Simulation summary

freestanding (100)-oriented HfO₂ thin film 6 cation layers thick, cut from the ferroelectric orthorhombic Pca2_1 phase, polar axis c, 1×2 cell, bare, doped with 1 Ce for Hf per 51 Å² cell, dopants in the second cation layer / PBEsol on r²SCAN+rVV10 geometries (remark: the same calculation in r2SCAN+rVV10 missed its lab check) / segregation energy from the film's middle (negative if favorable): -0.107 eV per Ce